First-principles data

Task: estimate the Tersoff (force field) result for Ge3Si (P-3m1) (+2% biaxial strain in the (11-20) plane).
Answer: cell volume per atom 22.6 A^3/atom

Task: estimate the optB88-vdW result for MgZnO2 (P-4m2).
Answer: cell volume per atom 12.2 A^3/atom